First-principles data

crystal, system, functional, remark, Hill-averaged bulk modulus [GPa], arithmetic mean of the Voigt and Reuss shear moduli [GPa]
"Gd–Ti co-doped polar o-phase Hf₀.₅Zr₀.₅O₂ (Pca2_1) with Gd on 6.25% and Ti on 3.12% of cation sites, compensated by vacancies on 1.56% of O sites", "stress-free, one quasi-random Zr15Hf14Gd2TiO63 cell", DFT (LDA), "not checked against measurements; uncertain, as one strain is very soft", 226, 102
monoclinic ZrO₂ of space group P21/c doped with Sc at a 6.25% cation-site fraction and Cl at a 3.12% anion-site fraction, "stress-free, one quasi-random Zr30Sc2O62Cl2 cell", r2SCAN+rVV10, not checked against measurements, 169, 94
"polar orthorhombic (space group No. 29) HfO₂ with Ca on 3.12% of cation sites, compensating V_O on 1.56% and uncompensated V_O on 3.12% of O sites", "stress-free, one quasi-random Hf31CaO61 cell", DFT-r2SCAN, not checked against measurements, 209, 106